Simulation summary

amorphous InGaZnO4 of low density (4.75 g/cm³), O atom (bonded to 1 In, 1 Ga and 2 Zn; 3.30 Å from the defect) at an O vacancy (charge +2; the missing O was bonded to 1 In and 2 Ga; nearest metals In at 2.5 Å, Ga at 2.6 Å, Ga at 2.8 Å, Zn at 3.3 Å and Zn at 3.3 Å) / r2SCAN (remark: not checked against measurements; a learned potential made the glass; without the cell's charged background, about 0.2 eV higher per unit of positive charge; with the core hole its sign may differ) / initial-state chemical shift of the O 1s binding energy from its mean in the defect-free film: 0.73 eV / O 1s binding energy shift in the initial-state approximation, relative to the same atom without the defect: 0.14 eV
amorphous oxide with a metal composition of In:Ga:Zn = 10:1:1, O atom (bonded to 3 In; 2.45 Å from the defect) at an O vacancy holding one H (charge -1; as H on metal; the missing O was bonded to 4 In; nearest metals In at 2.2 Å, In at 2.4 Å, In at 2.5 Å, In at 2.6 Å and In at 2.6 Å) / HSE06 on r²SCAN geometries (remark: such values missed their lab check; a learned potential made the glass; it may ionize in a larger cell; metals trap two of the electrons, and in HSE06 such forms are almost never as stable as charge +1) / nuclear quadrupole coupling constant C_Q of ¹⁷O: 4.37 MHz
interfacial F in the Ru(0001)/Ti-TiN(111) coincidence interface (Ti-terminated TiN), one solute atom per 1.01 nm², matched at 16:13 surface cells, rotated by 13.9°, TiN strained by 0.3% and 0.3% / r2SCAN (remark: this method missed its lab check; an idealized interface, with no sites tried inside the TiN; the conductor would break within itself first) / solute-induced change in the work of separation per solute atom in the Rice-Wang model, solute on the Ru side after fracture (negative = embrittling): -1.48 eV / W_sep(segregated) − W_sep(clean), solute on the Ru free surface: -0.23 J m⁻²
Σ13 (111) twist grain boundary in fcc Cu / r2SCAN (remark: this method missed its lab check) / excess energy of the grain boundary per unit area: 0.412 J m⁻² / V_exc per unit area: 0.12 Å
a free-standing (101) film of 5 cation layers cut from polar orthorhombic (Pca21) HfO2, polar axis c, bare / r²SCAN+rVV10 (remark: not checked against measurements) / E(parent bulk) − E(monoclinic P21/c bulk): 44.8 meV per cation
(0001)-oriented wurtzite-type Al0.75Sc0.25N between Hf(0001) electrodes at zero bias, 8 cation planes thick, ordered alloy with zigzag chains of the rarer cation, hcp Hf strained to fit the film, single domain, at the interface that the polarization points away from / r²SCAN+rVV10 (remark: not checked against measurements; an interface reacted) / d(outermost film cations–first electrode plane): 2.28 Å / rumpling of the electrode's first atomic plane: 0.05 Å / electrode Bader charge (half nearest the interface): 16.88 e/nm² / average Bader charge per N atom in the film's outermost N layer: -2.09 e / maximum height of the film's N atoms above its outermost cation plane: 3.56 Å
hydroxylated monoclinic ZrO2(-111) with 4.5 μ-OH per nm², after adsorbing 4.5 HCl/nm², 1.33 nm² cell / r²SCAN+rVV10 (remark: a rebuilt layer, which a real surface needn't reach; from a provisional projection) / mean ICOHP per H–O bond, added H with 1 O neighbours: -8.97 eV / mean hydrogen–oxygen bond order (ICOBI) for added hydrogen bound to 1 O: 0.73
O adatom on fcc Ir(111), one per surface cell, 102 Å² surface cell / r²SCAN + Boltzmann transport (remark: this method missed its lab check) / non-specularity 1 − p of electron scattering (0 if specular): 0.705 / slope of film resistivity versus inverse thickness per surface, thick-film limit: 4.13 μΩ cm nm / effective diffuse-scattering area per defect: 20.4 Å² / Δ(ρt) relative to the clean surface, per defect per nm²: 1.20 μΩ cm nm
zircon (ZrSiO4), Nb_Si / DD-RSH-CAM (remark: less sure for a partly filled d or f shell; this method missed its lab check) / (+/0) level relative to the valence band maximum: 5.61 eV / (+/0) level's depth below the conduction band minimum: 2.37 eV / (0/-) level relative to the valence band maximum: 6.44 eV / (0/-) level's depth below the conduction band minimum: 1.54 eV
AlRu (Pm-3m), Nb_Ru / r2SCAN (remark: not checked against measurements) / formation energy above that of the most favorable Nb site, at the Ru-rich extreme where the formation energy of a native defect falls to zero: 2.73 eV / formation energy above that of the most favorable Nb site, at the Al-rich extreme where the formation energy of a native defect falls to zero: 0.84 eV / formation energy relative to the most stable Nb site, at the midpoint of the chemical potential range: 1.79 eV
H/Si(111) at a coverage of one H on every top-layer Si atom, etch step (*Si)GeH(OH)2 → *Si(OH) + GeH(OH)(g) (GeH(OH) leaving), 1.15 nm² cell / transition-state theory on HSE06-D3(BJ)//r²SCAN+rVV10 (remark: r2SCAN+rVV10 missed its lab check on barriers) / decadic logarithm of the rate coefficient in s⁻¹ for passage over the barrier at 25 °C: -8.4 / decadic logarithm of the rate coefficient in s⁻¹ for passage over the barrier at 250 °C: 0.6 / decadic logarithm of the rate coefficient in s⁻¹ for passage over the barrier at 600 °C: 5.4
the gas-phase dissociation GaCl2(OtBu)⁻ → GaCl2 + OtBu⁻ / ωB97M-V//ωB97X-D3(BJ) (remark: not checked against measurements) / energy of dissociation at 0 K: 3.43 eV
gas-phase dissociative ionization e⁻ + GeCl3(OtBu) → GeCl2(OtBu)⁺ + Cl + 2 e⁻ / PBE0-D3(BJ)//ωB97X-D3(BJ) (remark: not checked against measurements) / 0 K thermochemical threshold energy: 11.51 eV
bcc-W ATGB Σ3 (77-2)/(1 1 10) (tilt axis [1-10]) / r²SCAN + Landauer transport (remark: this method missed its lab check; may not be converged) / resistance-area product: 1.63 fΩ m² / R̄ (incident from (77-2) grain): 56.4 % / R̄ (incident from (1 1 10) grain): 59.6 % / area-normalised Landauer conductance, G/A: 0.3561 ×10¹⁵ S/m²
IrAl (Pm-3m), antisite disorder, long-range order parameter 0.51, where 1 is ordered and 0 random, atoms at rest, averaged over directions / LDA + Kubo-Greenwood on PBEsol geometries (remark: not checked against measurements; spin-orbit coupling, which is left out, would probably raise it; the lattice partly rebuilt itself on relaxing; a cell changed shape, which a film might not allow; not fully relaxed) / ρ_res: 208 μΩ-cm
reduced-density amorphous SiO2, one Cl2 molecule, at one cell's bottleneck, in a ring of 8 Si and 8 O atoms, centred 2.86 Å from the nearest atom of the undisturbed glass, closest contact Cl to O 2.93 Å, at the transition state / r²SCAN+rVV10 (remark: the glass is a bond-switching model) / harmonic vibrational frequency of the guest's highest mode with the glass atoms frozen: 560 cm^-1 / 2nd highest guest harmonic frequency in the frozen-host approximation: 160 cm^-1 / rigid-host harmonic frequency ω of guest mode 3 (in descending order of frequency): 110 cm^-1 / 4th highest harmonic vibrational wavenumber of the guest in the rigid glass: 70 cm^-1 / 5th highest harmonic vibrational wavenumber of the guest in the rigid glass: 40 cm^-1